Calculated properties

1. P on the Si site at the (011) twin boundary in MnP-type NiSi, solute coverage of 1.51 nm⁻²: RPBE (remark: not checked against measurements) ΔE_seg, most stable site, referenced to the like site in bulk NiSi (negative for binding) -0.09 eV